{"compound": "SiTi", "space_group": "Pnma, orthorhombic", "system": "S_i diffusion, along [010], the fastest diffusion direction", "method": "PBEsol + harmonic transition-state theory on rescaled r2SCAN geometries and vibrations", "remark": "not checked against measurements; most of the impurity would be trapped at vacancies, so a measured diffusivity would be lower", "common logarithm of the diffusion constant in m² s⁻¹ at 100 °C": -27.7, "common logarithm of the diffusion constant in m² s⁻¹ at 400 °C": -18.1, "common logarithm of the diffusion constant in m² s⁻¹ at 800 °C": -13.7, "diffusion activation energy Q (from the slope of the Arrhenius plot at 400 °C) [eV]": 1.58, "log10 of the diffusion pre-exponential factor D0 (m²/s) at 400 °C": -6.3}